DFT results

According to r²SCAN+rVV10, an N atom (in AlCl2H5HfN3; bonded to 2 H and Hf) of the adsorbed product of the step Hf-N-H* + AlCl3 → Hf-N-AlCl2* + HCl (earlier: HfCl4 binds at N-H and loses Cl as HCl, then NH3 replaces the grafted group's Cl with NH2, releasing HCl (three times)) on β-Si3N4(0001) surface with 6.0 NH2 and 6.0 NH groups per nm² (adsorbate coverage of 0.67 per nm²) (remark: the product may have lower forms) has a shortest bond length N-H of 1.01 Å, a longest bond length N-H of 1.02 Å, a bond length N-Hf of 2.15 Å and a height above the adsorbate-free surface's top heavy atom of 2.0 Å.